Calculated properties

Calculations on Ru thermal ALD process RuCp2/O$_{2}$ on Ru(10$\bar{1}$1) (doses: 10 Pa for 2 s then 100 Pa for 10 s, with 5 s purges) with a mean-field microkinetic model on optB88-vdW//rev-vdW-DF2 (worse than guessing on published processes) (remark: this model missed its lab check; the model has no sink for the precursor's carbon, so any that stays limits growth; saturation is unsure, as dense layers rebuild the surface; the window has gaps) yield a T$_{min}$ of the ALD window (scan range 50–400 °C) of 200 °C.